Computed values

interstitial N at the coincidence interface of B20 CoSi(001) with TiN(001), most stable interstitial site, one solute atom per 0.77 nm², matched at 4:9 surface cells, rotated by 0°, TiN strained by -2.4% and -2.4%; r2SCAN (remark: not checked against measurements; an idealized interface, with no sites tried inside the TiN; the host has moments that may be an artifact; the interface was relaxed in a higher electronic state); segregation energy from the CoSi lattice interior, interstitial reference site (negative = stable segregation): -3.18 eV
interstitial O at the coincidence interface of B20 CoSi(001) with Ti(0001), one solute atom per 1.15 nm², matched at 6:15 surface cells, rotated by 0°, Ti strained by 3.4% and -0.5%; PBEsol (remark: not checked against measurements; an idealized interface, with no sites tried inside the Ti; the partner has distorted; the interface was relaxed in a higher electronic state); ΔE_seg for the preferred segregation site, vs an interstitial site in bulk CoSi (<0 = bound): -5.97 eV